Crystal; Space group; Functional; Remark; Enthalpy of formation [eV atom⁻¹]
AgInP2Se6; P-31c; r²SCAN+rVV10; doubtful: it includes the strain energy of another functional's geometry; -0.3